Simulation summary

MACE-MPA-0 (machine-learned potential) predicts that Ru3Ta2Ti (space group P-3m1) has an energy of formation of -0.47 eV/atom. DFT-PBE predicts that C2SiZr (space group P3m1) has an energy of formation of -0.03 eV/atom. PET-OMat-S (machine-learned potential) gives GeSi2Sn (space group Fmm2) an energy of formation of 0.17 eV/atom. DFT-PBEsol gives AlNbRu2 (space group P4/mmm) an energy of formation of -0.57 eV/atom. revTPSS gives As3Fe4Nb4Sb (space group P-43m) an energy of formation of -0.42 eV/atom. DFT-PBEsol gives zirconium silicon selenide (space group P4/nmm) an energy of formation of -1.18 eV/atom. PET-OMAD-S (machine-learned potential) gives HfAu2Zn (space group Fm-3m) an energy of formation of -0.47 eV/atom. DFT-PBEsol gives half-Heusler TiCoAs (space group F-43m) an energy of formation of -0.91 eV/atom.